Simulation summary

InGaZnO4 [P2/m], Mn on Ga's site, Ga and Zn ordered in rows, charge -1, spin 5/2, about Cs symmetry, nucleus: Zn with 4 O at 1.93 to 2.01 Å, 3.33 Å from the atom with the most spin, mean of 2 alike | DD-PBE0 on HSE06 geometries (remark: the sign means little, as η is near 1) | quadrupole coupling constant of ⁶⁷Zn: -8.97 MHz
B4 ZnO, molybdenum on the zinc site (MoZn), charge +3, spin 1/2, about Cs symmetry, nucleus: Zn with 4 O at 1.95 to 2.09 Å, 3.46 Å from the atom with the most spin, mean of 2 alike | HSE06 | quadrupole coupling constant of ⁶⁷Zn: 18.7 MHz | η$_{EFG}$: 0.18 | Voronoi atomic spin population ρ: 0.005 electrons | s-orbital spin population in the atom's PAW sphere: 0.002 electrons | atomic p spin population ρ$_p$ (PAW sphere): 0.002 electrons | d-orbital spin population in the atom's PAW sphere: 0.001 electrons
wurtzite AlN [P63mc], Zn on Al's site next to a vacancy of N, charge +1, spin 1/2, about Cs symmetry, nucleus: Zn with 3 N at 1.95 to 1.97 Å, part of the defect, 3.38 Å from the atom with the most spin | DD-PBE0 on HSE06 geometries | quadrupole coupling constant of ⁶⁷Zn: 60.7 MHz | Voronoi atomic spin population ρ: 0.124 electrons
c-In$_2$O$_3$, nitrogen-zinc pair (NO–ZnIn), charge +3, spin 1/2, on the In site with 6 O at a mean 2.19 Å, about C1 symmetry, nucleus: Zn with 1 N at 1.93 Å and 3 O at 1.93 to 1.95 Å, part of the defect, 1.93 Å from the atom with the most spin | DD-PBE0 on HSE06 geometries | quadrupole coupling constant of ⁶⁷Zn: 28.4 MHz | Voronoi atomic spin population ρ: 0.028 electrons
α-Al$_2$O$_3$, yttrium-zinc pair (YAl–ZnAl), charge +1, spin 1, about C1 symmetry, nucleus: Zn with 4 O at 1.87 to 2.05 Å, part of the defect, 2.51 Å from the atom with the most spin | HSE06 | quadrupole coupling constant of ⁶⁷Zn: 35.2 MHz | η$_{EFG}$: 0.12 | Voronoi atomic spin population ρ: 0.017 electrons | s-orbital spin population in the atom's PAW sphere: -0.006 electrons | atomic p spin population ρ$_p$ (PAW sphere): -0.009 electrons | d-orbital spin population in the atom's PAW sphere: 0.031 electrons